First-principles data

formula	space group	case	functional	theoretical E_LUMO − E_HOMO [eV]
Cu₂GaAlO₄	P3̄m1	neutral Ga monovacancy, 32 atoms per supercell	PBEsol	0.000